Formula, Functional, Spacing [Å]
RuAl(110) on VC(110) (rock salt structure), r2SCAN+rVV10, 1.61
Sn (100)/BaO-terminated BaZrO₃ (001), r2SCAN+rVV10, 2.89
In(101) on Sr-ended SrSnO3(010) (orthorhombic perovskite structure), r2SCAN+rVV10, 2.76
Fe(110) on TiO2(100) (rutile structure), r2SCAN+rVV10, 1.38
Au (111)/corundum-type In₂O₃ (011̄2), r2SCAN+rVV10, 2.27
Ti (0001)/graphite-type C (0001), r2SCAN+rVV10, 1.91
Ru(0001) on ScPO4(100) (zircon structure), r2SCAN+rVV10, 2.05
Os (0001)/WO₃ (1̄01), r2SCAN+rVV10, 1.99
Fe(110) on Si3N4(0001) (β-silicon nitride structure), r2SCAN+rVV10, 1.33
Be (0001)/Sc₂O₃ (110), r2SCAN+rVV10, 1.09
TiAl (101)/LaAlO₃ (112̄0), r2SCAN+rVV10, 1.40
Ta(110) on C-ended WC(0001) (tungsten carbide structure), r2SCAN+rVV10, 1.44
Pt (111)/YF₃ (001), r2SCAN+rVV10, 2.29
Nb(110) on LiF(001) (rock salt structure), r2SCAN+rVV10, 2.59
RuAl (110)/TiSi (110), r2SCAN+rVV10, 1.83
W (110)/polar orthorhombic hafnia-type ZrO₂ (110), r2SCAN+rVV10, 1.97
Ag (111)/AlF₃ (011̄2), r2SCAN+rVV10, 2.40
Ni (111)/polar orthorhombic hafnia-type ZrO₂ (210), r2SCAN+rVV10, 1.64
Pt₃Sn (111)/rutile-type TiO₂ (101), r2SCAN+rVV10, 2.19
Au (001)/LiNbO₃ (112̄0), r2SCAN+rVV10, 2.14
Cu (111)/CaF₂ (110), r2SCAN+rVV10, 2.52
In (101)/Sr₂TiO₄ (001), r2SCAN+rVV10, 2.73
Ni(111) on PdSi(011) (MnP structure), r2SCAN+rVV10, 1.62
Au (111)/NaF (110), r2SCAN+rVV10, 2.67
Y (0001)/LaOBr (001), r2SCAN+rVV10, 2.41
Mg (0001)/CaF₂ (110), r2SCAN+rVV10, 2.60
W (110)/MgO (110), r2SCAN+rVV10, 2.25
Ir(001) on WO3(010) (monoclinic tungsten trioxide structure), r2SCAN+rVV10, 2.02
Cu (111)/zinc blende-type BN (110), r2SCAN+rVV10, 1.93
Co (0001)/CaF₂ (111), r2SCAN+rVV10, 2.37
Al (111)/α-cristobalite-type SiO₂ (001), r2SCAN+rVV10, 1.25
Au(001) on YF3(010) (β-YF3 structure), r2SCAN+rVV10, 2.70